| Crystal | System | Functional | Remark | Result |
|---|---|---|---|---|
| gaseous CdO | name: cadmium monoxide | PBE0-D3(BJ)//ωB97X-D3(BJ) | not checked against measurements; the neutral has a lower form | vertical ionization energy 8.54 eV; adiabatic ionization energy 8.51 eV; adiabatic electron affinity 2.02 eV |
| gaseous TaCl4(OPh) | name: tetrachloro(phenoxo)tantalum | B2GP-PLYP-D3(BJ)//ωB97X-D3(BJ) | not checked against measurements | vertical ionization energy 9.07 eV; adiabatic ionization energy 8.51 eV; vertical electron affinity 1.42 eV; adiabatic electron affinity 2.09 eV; anion vertical detachment energy 2.41 eV |
| gaseous GeCl2(NCMe) | name: (acetonitrile)dichlorogermanium | ωB97M-V//ωB97X-D3(BJ) | not checked against measurements | vertical ionization energy 9.22 eV; adiabatic ionization energy 8.43 eV; adiabatic electron affinity (the anion is in loosely held pieces) 1.47 eV; anion vertical detachment energy (the anion is in loosely held pieces) 2.13 eV |
| gaseous RuOI2 | name: diiodooxoruthenium | PBE0-D3(BJ)//ωB97X-D3(BJ) | not checked against measurements; a ground state's spin is unsure | vertical ionization energy 8.75 eV; adiabatic ionization energy 8.78 eV; adiabatic electron affinity 3.08 eV |
| gaseous SiFCl2 | name: dichlorofluorosilyl radical | B2GP-PLYP-D3(BJ)//ωB97X-D3(BJ) | not checked against measurements | vertical ionization energy 9.51 eV; vertical electron affinity 1.73 eV; anion vertical detachment energy 3.60 eV |
| gaseous RhHCl2 | name: dichlorohydridorhodium | CCSD(T)//ωB97X-D3(BJ) | not checked against measurements; a ground state's spin is unsure | vertical ionization energy 9.94 eV; adiabatic ionization energy (the cation is rearranged) 8.95 eV; vertical electron affinity 3.41 eV; adiabatic electron affinity 3.54 eV |
| gaseous Ru(CO)2(NH3) | name: amminedicarbonylruthenium | CCSD(T)//ωB97X-D3(BJ) | not checked against measurements | vertical ionization energy 6.93 eV; adiabatic ionization energy 6.82 eV; vertical electron affinity 0.49 eV; adiabatic electron affinity 0.68 eV; anion vertical detachment energy 0.76 eV |
| gaseous GeEt2 | name: diethylgermanium | ωB97M-V//ωB97X-D3(BJ) | not checked against measurements | vertical ionization energy 7.98 eV; adiabatic ionization energy 7.57 eV; vertical electron affinity 0.46 eV; adiabatic electron affinity 0.57 eV; anion vertical detachment energy 0.61 eV |
| gaseous FeBr(CO)2 | name: bromodicarbonyliron | CCSD(T)//ωB97X-D3(BJ) | not checked against measurements; a ground state's spin is unsure | vertical ionization energy 8.08 eV; adiabatic ionization energy 7.71 eV; vertical electron affinity 1.60 eV; adiabatic electron affinity 2.27 eV |
| gaseous SiH(OH)2 | name: hydridodihydroxosilicon | CCSD(T)//ωB97X-D3(BJ) | not checked against measurements | vertical ionization energy 8.13 eV; adiabatic ionization energy 6.82 eV; vertical electron affinity 0.48 eV; adiabatic electron affinity 1.14 eV; anion vertical detachment energy 1.89 eV |
| gaseous V(O)Me3 | name: trimethyloxovanadium | PBE0-D3(BJ)//ωB97X-D3(BJ) | not checked against measurements | vertical ionization energy 10.01 eV; adiabatic ionization energy (the cation is rearranged) 7.35 eV; vertical electron affinity 0.93 eV; adiabatic electron affinity 1.49 eV; anion vertical detachment energy 1.94 eV |
| gaseous ZnMeEt | name: ethyl(methyl)zinc | ωB97M-V//ωB97X-D3(BJ) | - | vertical ionization energy 9.02 eV |